Computed values

CdBe3S3Se (space group Pmm2) by PBEsol => cell volume per atom 17.2 Å³ per atom
Lu2Mo2C3 (space group C2/m), +1.5% biaxial strain in the (001) plane by PBEsol => cell volume per atom 14.0 Å³ per atom